We ran r2SCAN meta-GGA on Ho4Se3Te in No. 194 (remark: 4f moments left out) and found that its total magnetic moment per atom is 0.00 μB/atom. When I3TeZn2 in No. 14 is calculated with r²SCAN+D4, the total magnetic moment per atom is 0.00 μB/atom. When GeInTe3 in No. 148 is calculated with optB86b-vdW, the total magnetic moment per atom is 0.00 μB/atom. We ran r2SCAN meta-GGA on Mg4NaPd5 in No. 123 and found that its total magnetic moment per atom is 0.00 μB/atom. When AsBi in No. 160 is calculated with r²SCANh, the total magnetic moment per atom is 0.00 μB/atom. When Si5V6 in No. 72 is calculated with r2SCAN meta-GGA, the total magnetic moment per atom is 0.12 μB/atom. When Al2Mg2SSe4 in No. 156 is calculated with r²SCAN+rVV10, the total magnetic moment per atom is 0.00 μB/atom. When Fe2O7P2 in No. 14 is calculated with r²SCAN+U, the total magnetic moment per atom is 0.00 μB/atom. We ran r²SCAN+rVV10 on AlMgNO in No. 160 and found that its total magnetic moment per atom is 0.00 μB/atom. We ran r2SCAN meta-GGA on Ba3Ir2O9Zn in No. 194 and found that its total magnetic moment per atom is 0.00 μB/atom. We ran r2SCAN meta-GGA on As7Au8O32V in No. 5 and found that its total magnetic moment per atom is 0.00 μB/atom. When B4Co4Gd in No. 137 is calculated with r2SCAN meta-GGA, the total magnetic moment per atom is 1.07 μB/atom. When SrPt2Zn9 in I41/amd is calculated with r2SCAN meta-GGA, the total magnetic moment per atom is 0.00 μB/atom. We ran r2SCAN meta-GGA on Mg5Tc2 in I4/mmm and found that its total magnetic moment per atom is 0.00 μB/atom. We ran r2SCAN meta-GGA on O24RuSn11 in No. 47 and found that its total magnetic moment per atom is 0.00 μB/atom. When AlGd2Ni2 in No. 71 is calculated with r2SCAN meta-GGA (remark: the magnetic order is undecided), the total magnetic moment per atom is 0.00 μB/atom.